Calculated properties

## MoTi in Cmmm, No. 65
r2SCAN+SOC results
D(E) averaged from about 0.2 eV below to about 0.2 eV above EF: 1.106 states/eV per atom
average Fermi velocity: 4.646 10⁵ m/s

## CoPt2Ni in Pmmm, (110) surface, 8.6 Å film
GGA-PBEsol results
D(E) averaged from about 0.2 eV below to about 0.2 eV above EF: 1.215 states/eV per atom
spin polarisation near the Fermi level: -55.24 %
largest single-site spin moment (m_max): 1.954 Bohr magnetons

## (110) L10 PdFe surface, d_slab = 11.5 Å
GGA-PBE results
D(E) averaged from about 0.2 eV below to about 0.2 eV above EF: 0.890 states/eV per atom
spin polarisation near the Fermi level: -56.34 %
largest single-site spin moment (m_max): 3.133 Bohr magnetons

## (111) Fe surface in Fm-3m, No. 225, d_slab = 5.9 Å
WC results
remark: doubtful
D(E) averaged from about 0.2 eV below to about 0.2 eV above EF: 1.699 states/eV per atom

## Zr2NbMoC4 in C2/m, (010) surface, 8.0 Å film
GGA-PBE results
D(E) averaged from about 0.2 eV below to about 0.2 eV above EF: 0.396 states/eV per atom

## (110) L21 InCu₂Lu surface, d_slab = 6.8 Å
GGA-PBEsol results
D(E) averaged from about 0.2 eV below to about 0.2 eV above EF: 0.585 states/eV per atom

## B2 NiAl in Pm-3m, (110) surface, 4.1 Å film
GGA-PBE results
D(E) averaged from about 0.2 eV below to about 0.2 eV above EF: 0.733 states/eV per atom

## (001) MnSe surface in Fm-3m, No. 225, d_slab = 12.8 Å
GGA-PBE results
D(E) averaged from about 0.2 eV below to about 0.2 eV above EF: 0.619 states/eV per atom
spin polarisation near the Fermi level: -29.53 %
largest single-site spin moment (m_max): 3.837 Bohr magnetons

## ScBSe₃ in I-4m2, No. 119
GGA-PBEsol results
D(E) averaged from about 0.2 eV below to about 0.2 eV above EF: 0.314 states/eV per atom

## AsP, (11-20) film, thickness ~9 Å, Ge replacing the outermost As atoms
GGA-PBEsol results
D(E) averaged from about 0.2 eV below to about 0.2 eV above EF: 0.539 states/eV per atom

## BaMg2Pb2 in P4/nmm
GGA-PBE results
remark: doubtful
D(E) averaged from about 0.2 eV below to about 0.2 eV above EF: 0.219 states/eV per atom

## (100) NiPtSi₂ surface in Pmn2₁, No. 31, d_slab = 3.5 Å
GGA-PBEsol results
D(E) averaged from about 0.2 eV below to about 0.2 eV above EF: 0.679 states/eV per atom

## (10-10) Ti₂CN surface in P-3m1, No. 164, d_slab = 10.4 Å
GGA-PBE results
D(E) averaged from about 0.2 eV below to about 0.2 eV above EF: 0.575 states/eV per atom

## (100) Ni₂LaP₂ surface in I4/mmm, No. 139, d_slab = 7.9 Å
GGA-PBEsol results
D(E) averaged from about 0.2 eV below to about 0.2 eV above EF: 0.679 states/eV per atom

## (001) rutile MoO₂ surface in P4₂/mnm, No. 136, d_slab = 6.7 Å
GGA-PBEsol results
D(E) averaged from about 0.2 eV below to about 0.2 eV above EF: 0.240 states/eV per atom

## fluorite-type Sn₂Pt
WC results
D(E) averaged from about 0.2 eV below to about 0.2 eV above EF: 0.355 states/eV per atom
average Fermi velocity: 8.946 10⁵ m/s

## Mo₂TiHfC₄ in C2/m, No. 12
r²SCAN results
D(E) averaged from about 0.2 eV below to about 0.2 eV above EF: 0.318 states/eV per atom

## FeRu, (110) film, thickness ~8 Å, Ni replacing the outermost Ru atoms
PBE+rVV10L results
D(E) averaged from about 0.2 eV below to about 0.2 eV above EF: 1.247 states/eV per atom
spin polarisation near the Fermi level: -22.27 %
largest single-site spin moment (m_max): 3.110 Bohr magnetons

## TaN, (10-10) film, thickness ~8 Å, Ru replacing the outermost Ta atoms
revPBE results
D(E) averaged from about 0.2 eV below to about 0.2 eV above EF: 0.450 states/eV per atom

## AlTi, (110) film, ~10 Å thick ({100} of the parent cubic lattice)
GGA-PBE results
D(E) averaged from about 0.2 eV below to about 0.2 eV above EF: 0.907 states/eV per atom

## AuPd, (11-20) film, ~7 Å thick ({110} of the parent cubic lattice)
GGA-PBE results
remark: doubtful
D(E) averaged from about 0.2 eV below to about 0.2 eV above EF: 0.735 states/eV per atom

## HfTaNbC3 in I4mm, (110) surface, 6.7 Å film
GGA-PBEsol results
D(E) averaged from about 0.2 eV below to about 0.2 eV above EF: 0.225 states/eV per atom

## (110) AlMoTi₂ surface in Fm-3m, No. 225, d_slab = 6.7 Å
GGA-PBEsol results
D(E) averaged from about 0.2 eV below to about 0.2 eV above EF: 1.107 states/eV per atom

## TaGe2 in P6222
GGA-PBE results
D(E) averaged from about 0.2 eV below to about 0.2 eV above EF: 0.382 states/eV per atom